Ga1 Ge2 Sb1 Te5 (P3m1), biaxial ε∥ = -0.8%, (0001) plane
functional: rev-vdW-DF2
out-of-plane strain ε⊥ for the (0001) orientation: 0.896 %

Al3 As2 P1 (P3m1), keeping the Ga₃PAs₂ lattice
functional: HSE06 hybrid DFT
calculated direct gap Eg,dir: 3.113 eV

vanadium diselenide (VSe₂) (P3̄m1), biaxial ε∥ = +1.5%, (0001) plane
functional: DFT-LDA
near-Fermi-level density of states (DOS, window half-width ≈ 0.4 eV): 0.678 states/eV per atom
maximum atom-resolved spin moment: 0.485 μB

Cd1 Mn1 S2 (C2/m)
functional: DFT (PBEsol)
maximum atom-resolved spin moment: 4.113 μB